Calculated properties

α-gallium sesquioxide, B_Ga, off-site B, q = +4, direction-averaged, carrier scattering not included
functional: PBEsol (partly with r2SCAN force constants) + T-matrix and Boltzmann transport
remark: the same calculation in r2SCAN missed its lab check on dopants that give free carriers; the defect's scattering is probably a little low; rough, as an atom is too loosely held to be harmonic
threshold defect concentration (lowering the lattice thermal conductivity at 300 K by 10%): 1e+19 cm⁻³
threshold defect concentration (lowering the lattice thermal conductivity at 300 K by 50%): 1.7e+20 cm⁻³